- 3C-carborundum (110), slab thickness 10.9 Å, H-passivated: GGA-PBEsol ionization potential 5.06 eV
- Sb3GaSe4Te2 (Cm), 2D form, layer count 2: DFT-LDA (remark: doubtful) ionization potential 4.65 eV
- RbAlO2 (Pna21), (010) surface, 4.0 Å film: HSE06@PBE ionization potential 5.49 eV
- hexagonal trirubidium antimonide (0001), film 16.7 angstroms in thickness: PW91 ionization potential 1.19 eV [observed: Rb3Sb (P63/mmc): ionisation energy = 2.2 eV (film, effective photoemission threshold of photocathode)]
- ordered In0.5Ga0.5P (11-20) (P3m1), film 8.0 angstroms in thickness: DFT-LDA ionization potential 5.62 eV
- orthorhombic arsenic, 2D form, layer count 3: r2SCAN+D3(BJ) ionization potential 4.53 eV
- ordered Ge0.4Si0.6 (001) (C2/m), slab thickness 5.3 Å, H-passivated: HSE06@PBE ionization potential 5.67 eV
- copper aluminium ditelluride (11-20) (R-3m), film 8.0 angstroms in thickness: GGA-PBE ionization potential 5.25 eV